trigonal HgS$_2$Te$_2$Zn$_3$ [P3m1, #156], (0001) in-plane biaxial strain of -1.5%, no out-of-plane cell relaxation by Stillinger-Weber (force field) → total energy per atom referenced to zero strain 8.428 meV/atom, average in-plane normal stress (+ tensile, − compressive) -3.771 GPa
orthorhombic Cd$_3$Mg$_3$O$_8$Zn$_2$ [Pmm2, #25], (001) in-plane biaxial strain of +3%, no out-of-plane cell relaxation by MACE-MPA-0 (machine-learned potential) → total energy per atom referenced to zero strain 18.15 meV/atom, average in-plane normal stress (+ tensile, − compressive) 7.958 GPa
cubic BaO$_3$Ti, shear strain of +1.5% between the [110] and [001] directions by rigid-ion Morse (force field) → total energy per atom referenced to zero strain 1.175 meV/atom, shear stress σ$_s$ 1.958 GPa
ZrTiO4 [P2/c], +2.4% biaxial strain in the (001) plane, other dimensions held by rigid-ion Morse (force field) → total energy per atom referenced to zero strain 22.99 meV/atom, average in-plane normal stress (+ tensile, − compressive) 11.04 GPa
orthorhombic Nb$_2$O$_7$Sr$_2$ [Cmc2$_1$, #36], ε$_{biax}$ = -0.5% in the (100) plane by PBEsol → total energy per atom referenced to zero strain 0.483 meV/atom, average in-plane normal stress (+ tensile, − compressive) -0.824 GPa
LaYAl2O6 [I-42m], -0.8% biaxial strain in the (001) plane by PBEsol → total energy per atom referenced to zero strain 1.654 meV/atom, average in-plane normal stress (+ tensile, − compressive) -2.938 GPa
rhombohedral AlBiO$_3$ [R3c, #161], shear strain of +5.4% between the [0001] and [1$\bar{1}$00] directions by PBE → total energy per atom referenced to zero strain 5.609 meV/atom, shear stress σ$_s$ 2.803 GPa
AlGaIn2O6 [#187], +2.25% strain along [0001], no Poisson relaxation by SevenNet-0+D3(BJ) (machine-learned potential) → total energy per atom referenced to zero strain 4.798 meV/atom, axial stress under uniaxial loading (tensile positive) 5.854 GPa